First-principles data

Task: estimate the r2SCAN+rVV10 result for AlN(10-10), with one F on each top Al and one H on each top N, after adsorbing 8.6 HF per nm² (0.93 nm² cell) (remark: a rebuilt layer, which a real surface needn't reach; from a provisional projection).
Answer: pre-modification ⟨ICOHP(Al–N)⟩ over unbroken backbonds of outward-displaced surface Al coordinated by 2 added F -5.48 eV and ICOHP on the modified surface averaged over the intact backbonds to N neighbors of a raised surface Al bearing 2 added F -4.27 eV

Task: estimate the r2SCAN+rVV10 result for a restructured amorphous Si3N4 surface bearing NH2 and NH following exchange of 2.6 NH2 per nm² for chlorine (1.16 nm² surface cell) (remark: from a provisional projection; one patch of a glass that a learned potential made).
Answer: ⟨ICOHP⟩ of intact Si–N back bonds, before modification, surface Si sites taking up 1 added Cl -7.84 eV and final-state average ICOHP of the unbroken back bonds to N of surface Si atoms having 1 added Cl neighbours -7.89 eV

Task: estimate the r2SCAN+rVV10 result for the initially bare GaN(10-10) surface at HF coverage of 9.1 nm⁻² (0.99 nm² surface cell) (remark: a rebuilt layer, which a real surface needn't reach; from a provisional projection).
Answer: ⟨ICOHP⟩ of intact Ga–N back bonds, before modification, surface Ga sites taking up 1 added F -6.31 eV and final-state average ICOHP of the unbroken back bonds to N of surface Ga atoms having 1 added F neighbours -5.80 eV

Task: estimate the r2SCAN+rVV10 result for TiN (100) surface, bare before adsorption, with 2.8 × 10¹⁴ O atoms/cm² adsorbed (0.71 nm² surface cell) (remark: a rebuilt layer, which a real surface needn't reach; from a provisional projection).
Answer: ⟨ICOHP⟩ of intact Ti–N back bonds, before modification, surface Ti sites taking up 1 added O -3.39 eV and final-state average ICOHP of the unbroken back bonds to N of surface Ti atoms having 1 added O neighbours -2.67 eV